First-principles data

crystal, case, functional, remark, shortest bond length Rh-Rh [Å], longest bond length Rh-Rh [Å], bond length Rh-Mo (to the adsorbate) [Å]
pristine rhodium (111) substrate, "surface Rh atom (bonded to 9 Rh, and to Mo of the adsorbate; 0.1 Å above the adsorbate-free surface's top heavy atom) beside reacted MoOCl4 (split into Cl2MoO (on Rh) and 2 × Cl (on Rh)), coverage 1.01 per nm²", r2SCAN+rVV10, other products may be lower, 2.66, 2.78, 2.31